* Cu2O(100) with 5.6 bridging OH per nm² (a model of copper's native oxide), reaction Ru(EtCp)2 → C14H17Ru* + H* (by C-H scission, and then H2O leaves to the gas; Ru(EtCp)2 = bis(ethylcyclopentadienyl)ruthenium) at a full inhibitor layer of bis(dimethylamino)dimethylsilane (bound by SiMe2(NMe2)2 + H* → SiC4H12N* + C2H7N; 1.4 per nm²), 1.43 nm² cell, gas at 10 Pa: transition-state theory on optB88-vdW//r2SCAN+rVV10 (remark: not checked against measurements; with estimated vibrations) log10 of net reaction events per site per second at 150 °C, disregarding competing reactions -9.2, log10 of net reaction events per site per second at 250 °C, disregarding competing reactions -7.2, log10 of net reaction events per site per second at 350 °C, disregarding competing reactions -6.1
* alpha-quartz silica (P3$_2$21), point defect S$_\text{O}$, spin-1/2 center with charge +1 and roughly C1 symmetry: r2SCAN on HSE06 geometries spin population summed over all O atoms 0.22 electrons, spin population summed over all S atoms 0.79 electrons, spin population summed over all Si atoms -0.01 electrons
* CuAl (C2/m), point defect Ti$_\text{Cu}$, 4i Wyckoff site of Cu, closest atom Al at a distance of 2.38 Å, unit cell with β = 125°: RPBE (remark: not checked against measurements) relative formation energy of Ti (most stable site = 0) under extreme Cu-rich conditions, at which a native defect forms at no energy cost 0.60 eV, relative formation energy of Ti (most stable site = 0) under extreme Al-rich conditions, at which a native defect forms at no energy cost 0.33 eV, formation energy relative to the most stable Ti site, at the midpoint of the chemical potential range 0.33 eV
* bare (110)-oriented tungsten surface, C atom (in C2H6N; bonded to 3 H and N; one of 2 alike) of the adsorbed product of the step SiMe3(NMe2) → SiMe3* + NMe2*, 0.88 nm⁻² coverage: RPBE ΔSCF on r2SCAN+rVV10 geometries (remark: not checked against measurements; the product may have lower forms) C 1s BE shift from C attached to 3 H and one N in TMSDMA vapor, after addition of the adsorbate-free substrate's work function -1.11 eV
* the gas-phase dissociative ionization e⁻ + RhCp(C2H4)(CO) → Rh(C2H4)(CO) + Cp⁺ + 2 e⁻: ωB97M-V//ωB97X-D3(BJ) (remark: not checked against measurements) 0 K thermochemical threshold energy 11.83 eV
* Cu (111), bare, reaction C2H5O* + H2 → EtOH + H* at a full inhibitor layer of ethanol (bound by EtOH → C2H5O* + ½ H2; 4.7 per nm²), 1.48 nm² supercell, gas pressure 10 Pa: transition-state theory on r2SCAN+rVV10 (remark: this method missed its lab check on layers' densities and losses) Arrhenius activation energy referenced to the adsorbed state at 250 °C 0.38 eV, log10 of the forward prefactor in s⁻¹ at 250 °C, with the adsorbed state as the initial state 9.6, log k (base 10, k in s⁻¹) for the surface reaction from the adsorbed state at 250 °C 5.9, log10 of the reverse rate constant in s⁻¹ at 250 °C 5.0, Arrhenius activation energy of the gaseous product's desorption step, 250 °C 0.55 eV, log₁₀ of the Arrhenius prefactor for desorption of the gaseous reaction product, in s⁻¹, at 250 °C 16.4
* isolated slab with 8 metal-atom layers built from bulk non-polar Pbcn ZrO$_2$ in the (011) orientation, Miller indices referred to a 5.0 × 5.6 × 5.2 Å cell, clean surface: r2SCAN+rVV10 (remark: not checked against measurements; the Pbcn crystal isn't quite a minimum; the film left that phase as it relaxed, and what it became depends on the search; the k-mesh can miss a band edge) IP (average of both sides) 6.75 eV, EA (average of both surfaces) 2.23 eV, calculated bandgap energy (counting any surface states) 4.51 eV
* reaction CHNH* → CNH* + H* on Si-terminated ZrSi2(021) (axes c < a < b): r2SCAN+rVV10//rev-vdW-DF2 (remark: not checked against measurements) reaction energy relative to isolated adsorbed species, without coadsorbate interactions 0.23 eV